Calculated properties

We ran r2SCAN with spin–orbit coupling on conduction electrons in cubic Laves phase CuBe2 (remark: The undoped crystal's own electrons and holes change the coefficient by 10 μV/K or more up to 10²¹ per cm³ at 300 K, up to 10²¹ at 600 K and up to 10²¹ at 900 K, and the second set's often at heavier doping and lower temperature too. Those values hang on the overlap, and on giving electrons and holes the same relaxation time. r2SCAN can close a real gap) and found that its maximum S²σ/τ at 300 K is 0.045 ×10¹⁰ W/(m K² s), its maximum S²σ/τ at 600 K is 0.18 ×10¹⁰ W/(m K² s) and its maximum S²σ/τ at 900 K is 0.29 ×10¹⁰ W/(m K² s).
We ran r²SCAN on AgCuIn2S4 (I-4, tetragonal) and found that its static dielectric constant κ is 11.2.